DFT results

crystal  symmetry  system  theory  remark  result  experiment
orthorhombic LiBiSeTe(100) slab  Pmn2₁  4.5 Å film  SCAN  doubtful: it includes the strain energy of another functional's geometry  γ_surf 0.17 J/m2  -
galena (PbS)  Fm-3m  (110) surface, 4.2 Å film  DFT (LDA)  -  γ_surf 0.34 J/m2  -
orthorhombic SiS2  Ibam  -  PBE+D3(BJ)  -  formation energy -0.73 eV/atom  formation enthalpy -250.6 kJ/mol (298 K)
α-calcium dihydride(010) slab  -  3.5 Å film  hybrid DFT (HSE06)  -  computed lowest direct band-gap energy E_dir 4.701 eV  -
monoclinic Zr₃WCoRuSi₃  Pm  -  PW91  -  volume per atom 16.0 Å³/atom  -
C  R-3  (10-11) surface, 13.4 Å film, hydrogen-capped  HSE06@PBE  -  conduction band minimum below the vacuum level 0.78 eV  -
hexagonal ZrWC₂(112̄0) slab  P6̄m2  7.6 Å film  DFT (r2SCAN)  doubtful: it includes the strain energy of another functional's geometry  γ_surf 2.57 J/m2  -
Al₂Ga₂Te₂SeS  -  freestanding sheet  DFT (PBEsol)  -  length of lattice vector a 3.871 angstrom; b-axis lattice constant 6.658 angstrom; mean nearest-neighbour distance 2.457 angstrom; vertical height h between the lowest and highest atoms 5.166 angstrom; average distance between Ga and its 4 nearest neighbours 2.546 angstrom; average distance between Al and its 4 nearest neighbours 2.509 angstrom  -